Calculated properties

Compound, Symmetry, System, Theory, Remark, Result
Pd2Al, I4/mmm, "(001) surface plane, 14.8 Å thick film", r²SCAN, -, average nearest-neighbor distance ⟨dNN⟩ 2.561 Å; film thickness (nucleus to nucleus) 12.96 Å; minimum interatomic distance 2.542 Å
Na2UF6, P-3, -, GGA-PBEsol, -, lattice parameter along the a axis 6.087 Å; unit-cell parameter c 7.168 Å
CdSn3Se4, P4/mmm, "(110) surface, 5.9 Å film", r²SCAN, -, electron affinity (EA) 3.65 eV
Ti6NbBi, Amm2, "Pb substitutional on Bi, on 1 of 4 sublattice sites", BLYP, -, DOS near EF (about ±0.4 eV) 1.270 states/eV per atom
NiSnSb, Pmn21, "(010) surface plane, 10.9 Å thick film", mBEEF, -, E_vac − EF 4.59 eV
Cd2Sn2As3Sb, C2, "P substitutional on As (site 1 of 2), on 1 of 12 sublattice sites", r²SCAN, -, substitution energy E_sub 0.08 eV
Ga5N2PAs2, R3m, "(11-20) surface plane, 3.6 Å thick film", r²SCAN, -, surface formation energy 0.26 J/m^2
ordered MgS0.2Se0.8, Immm, "(010) surface plane, 5.4 Å thick film", rVV10, doubtful: it includes the strain energy of another functional's geometry, surface formation energy 0.43 J/m^2
HfGeSiN4, I212121, "Sb substitutional on Si, on 1 of 4 sublattice sites", HSE, doubtful: it includes the strain energy of another functional's geometry, substitution energy E_sub 6.43 eV
CuGe2P3, Imm2, "(010) surface, 11.3 Å film", rev-vdW-DF2, -, DOS near EF (about ±0.2 eV) 0.157 states/eV per atom
MoPAs, C2/m, "(110) surface plane, 5.9 Å thick film", GGA-PBEsol, -, surface formation energy 1.50 J/m^2
Nb6CrGa2, P31m, "Cd substitutional on Ga, on 1 of 6 sublattice sites", HSE, -, substitution energy E_sub 2.20 eV
Co2MgSi, Immm, -, HSE, -, Voigt-Reuss-Hill Poisson ratio ν_VRH 0.218; longitudinal sound velocity vl (polycrystalline) 7.595 km/s; vt (polycrystal) 4.560 km/s; Debye temperature from elastic constants 674.0 K
Sc2RuZn2, I4/mmm, "(110) surface plane, 6.8 Å thick film", BEEF-vdW, doubtful: it includes the strain energy of another functional's geometry, surface formation energy 1.29 J/m^2
Y2ScAlN4, C2/m, "Zr substitutional on Y, on 1 of 8 sublattice sites", GGA-PBEsol, -, substitution energy E_sub -0.76 eV
MgSc3O, Pm-3m, "neutral missing O atom, pure-element reservoirs, 40-atom supercell", GGA-PBEsol, -, energy of formation 6.90 eV